First-principles data

r2SCAN+rVV10 run on Ca1 Ga2 Sb2 [R-3m] finished: cell volume per atom = 27.5 Å^3/atom
r2SCAN+U, with faces that a learned potential relaxed and DFT didn't run on Ba2 Ni1 O6 Pt1 [P2_1/m] finished: formation energy of a 5 nm nanoparticle from MLIP-relaxed slabs (no DFT relaxation) = -1.729 eV per atom
r2SCAN meta-GGA run on Al1 Br6 Li1 Ni1 [C2], neutral V_Al defect, aluminum chemical potential at its upper limit finished: defect formation energy = 6.95 eV
r2SCAN+U run on Fe1 Li1 O4 V1 [Imma] finished: cell volume per atom = 10.3 Å^3/atom